DFT results

Task: estimate the optB88-vdW//r²SCAN+rVV10 result for the reaction O-H* + Hf(NMe2)4 → O-Hf(NMe2)3* + HNMe2 (Hf(NMe2)4 = tetrakis(dimethylamido)hafnium) at a full inhibitor layer of aniline (bound by aniline + OH* → C6H6N* + H2O; 4.6 per nm²), less one molecule per cell, on hydroxylated monoclinic HfO₂(1̄11) slab with a terminal OH density of 2.3 nm⁻² and a bridging OH density of 2.3 nm⁻² (1.31 nm² periodic slab model) (remark: not checked against measurements).
Answer: overall reaction energy, separated reactants to separated products 1.28 eV